crystal	symmetry	system	theory	remark	result
bare TiN(100) surface	-	reaction [C4H7O]* + Ru(dmbd)(CO)3 → [C4H7O]Ru(dmbd)(CO)2* + CO (Ru(dmbd)(CO)3 = tricarbonyl(2,3-dimethylbutadiene)ruthenium) at a full inhibitor layer of butanal (bound by butanal → C4H7O* + ½ H2; 5.6 per nm²), in-plane cell area 1.78 nm², pressure of the gas 10 Pa	transition-state theory on r2SCAN+rVV10	not checked against measurements; a spectator ligand has slipped on or left its metal; with estimated vibrations	log10 of the net rate per site in s⁻¹ at 150 °C, for this reaction in the absence of competing ones -32.6; log10 of the net rate per site in s⁻¹ at 250 °C, for this reaction in the absence of competing ones -27.0; log10 of the net rate per site in s⁻¹ at 350 °C, for this reaction in the absence of competing ones -23.2
InGaZnO4	P2/m	Mn on Ga's site, with its cations ordered, net spin 4 μB at charge 0 and 5 μB at charge -1	HISS	such values missed their lab check	Franck–Condon relaxation energy in charge state 0 after a vertical transition from charge state -1 1.61 eV; Huang–Rhys S of the final charge state 0 after a vertical transition at the geometry of charge state -1 34; effective phonon energy ħΩ in charge state 0, along the 0/-1 configuration coordinate 44 meV; Franck–Condon relaxation energy in charge state -1 after a vertical transition from charge state 0 1.61 eV; Huang–Rhys S of the final charge state -1 after a vertical transition at the geometry of charge state 0 41; effective phonon energy ħΩ in charge state -1, along the 0/-1 configuration coordinate 36 meV
orthorhombic Si2N2O	Cmc21	O-site F, net charge -1 e	DFT-r2SCAN	such values missed their lab check; the frozen core may make Si's shifts 10 to 20% too large	initial-state Si 2p core-level shift (CLS, binding-energy scale) from pristine bulk for one atom in the shell 3.9 Å from the defect center, higher in value of the shell's 2 site classes -0.59 eV
TS2 (Ge–O bond cleavage, GeO2 model cluster Ge(OH)3-OGeH3, aqueous HF + H3O⁺ etchant)	-	3 further explicit waters, etchant at 1 mol/L, its parts already together, associative path; at this point: 2 H transfers	ωB97M-V/SMD//B3LYP-D4	-	WBI(Ge–O_leaving) 0.60; intrinsic atomic orbital partial charge on the central germanium atom 1.77 e; IAO partial charge of the leaving oxygen atom -0.82 e
unsupported 6-cation-layer slab model of the rutile (P42/mnm) TiO2 (101) surface	-	5 adsorbed H2O per face in a 2×1 cell (50 Å²)	r2SCAN+rVV10	not checked against measurements	σ_surf along the 9.17 Å cell vector (tension-positive convention) -0.45 N/m; surface stress ⊥ 9.17 Å cell edge (+ tensile, − compressive) -1.29 N/m; magnitude of the surface shear stress along the 9.17 Å cell edge 0.02 N/m
amorphous MoO3 with 4.1 OH per nm² (a model of molybdenum's native oxide)	-	reaction O-[C3H9Si]* + MoO2Cl2 → O-MoOCl2(O[C3H9Si])* at a full inhibitor layer of (dimethylamino)trimethylsilane (bound by SiMe3(NMe2) + H* → SiC3H9* + C2H7N; 2.7 per nm²), less one molecule per cell,, 1.46 nm² cell	rev-vdW-DF2//r2SCAN+rVV10	not checked against measurements; from a constrained structure, not a true saddle; one patch of a glass that a learned potential made	E_TS relative to the separated reactants 1.53 eV; barrier height measured from the adsorbed state 2.27 eV
two-atom system of uncharged Mg and Y in free space	-	lowest-lying state found, measured from the free-atom dissociation limit	scalar-relativistic CCSD(T)	not checked against measurements	interaction energy at a separation of 1.2 Å 48.99 eV; interaction energy at a separation of 1.3 Å 34.35 eV; interaction energy at a separation of 1.4 Å 24.37 eV; interaction energy at a separation of 1.6 Å 12.66 eV; interaction energy at a separation of 2.4 Å 1.387 eV; interaction energy at a separation of 2.8 Å 0.223 eV
amorphous Al2O3 with 7.2 OH per 100 Å² of surface	-	reaction RuCpEt(CO)2 → Ru(C5H5)Et(CO)* + CO (RuCpEt(CO)2 = dicarbonyl(cyclopentadienyl)(ethyl)ruthenium), cell footprint 1.11 nm²	r2SCAN+rVV10	one patch of a glass that a learned potential made; the slab has a lower form	length of the Ru-O bond created by the reaction, measured in the product 2.19 Å